compound	space group	theory	result
SrNiCo2F8	P2/m	HSE06 hybrid DFT	sizes of the largest moments within atomic spheres (Co) 2.64 μB; sizes of the largest moments within atomic spheres (Ni) 1.76 μB
RhZrY	Pnma, no. 62	r2SCAN meta-GGA	formation energy -0.67 eV/atom
ScBaSi	P4/nmm, no. 129	r2SCAN meta-GGA	interband ε2 (0.5 eV) 22; interband ε2 (0.75 eV) 14; interband ε2 (1 eV) 10; interband ε2 (1.25 eV) 8.1; interband ε2 (1.5 eV) 8.0; interband ε2 (2 eV) 15
CoFeSc	Imma, no. 74	r2SCAN meta-GGA	nearest neighbours (Fe–Co) 2.46 Å; nearest neighbours (Sc–Co) 2.82 Å